According to r2SCAN with HSE06 band edges, a V2C/H-terminated diamond(111) Schottky junction (remark: this method failed its lab check) has an electron barrier height of 4.13 eV and a hole barrier height of 1.16 eV.
According to r2SCAN+rVV10, Pt(001) on Ti-ended Ti2AlN(0001) (211 MAX structure) has an equilibrium interface separation deq of 2.00 angstrom.
According to r2SCAN+rVV10 with HSE06 band edges, tetragonal Si3Ge(112) [diamond structure (110)]/perovskite GdGaO3(001) (remark: 4f levels left out) has a valence band lineup (Si3Ge measured from GdGaO3) of 4.16 eV and a conduction band lineup (Si3Ge measured from GdGaO3) of -0.84 eV.
At the r2SCAN with HSE06 band edges level, a ZrAl3/InP(001) Schottky junction (remark: this method failed its lab check) shows an electron barrier height of 0.23 eV and a hole barrier height of 1.11 eV.
According to r2SCAN+rVV10 with HSE06 band edges, cubic Cu3TaSe4(110)/tetragonal ZnGeAs2(110) has a valence band lineup (Cu3TaSe4 measured from ZnGeAs2) of -0.43 eV and a conduction band lineup (Cu3TaSe4 measured from ZnGeAs2) of 0.95 eV.
According to a dielectric-dependent hybrid + spin-orbit coupling, the BiAlO3/Bi0.5La0.5GaO3 heterojunction, coherently strained to (001)-oriented BiAlO3 has a valence band lineup (BiAlO3 measured from Bi0.5La0.5GaO3) of 0.383 eV, a calculated bandgap of BiAlO3 of 2.973 eV and a calculated bandgap of Bi0.5La0.5GaO3 of 3.873 eV.
According to r2SCAN+rVV10, cubic PrB6(111)/cubic KMnF3(111) (remark: this method failed a lab check: work of separation) has an ideal work of separation of 1.22 J m⁻².
At the DFT (r2SCAN) level, VPd3 on GaAs(110) shows an interfacial energy γ of 0.36 J m⁻².